First-principles data

Formula; Symmetry; Case; Theory; Result
Ru; P63/mmc; kink in the close-packed steps (A and B in turn) on the (0001) surface, unreconstructed, from the vicinal (-1 3 -2 18) surface with kinks 6.7 Å apart and terraces 8.4 Å wide, mean of the A and B steps; PBEsol; "decrease in kink formation energy upon structural relaxation 15 meV; broken-bond count per kink (kinked minus straight step, neighbour cut-off 3.15 Å) 1"
cubic Cu; Fm-3m, cubic; kink in the [1-10]-directed step bounding the (110) terrace, using the kinked (15 17 -3) surface without reconstruction, kink separation 7.6 Å, terraces of width 9.5 Å; PBEsol; "decrease in kink formation energy upon structural relaxation 17 meV; broken-bond count per kink (kinked minus straight step, neighbour cut-off 3.03 Å) 1"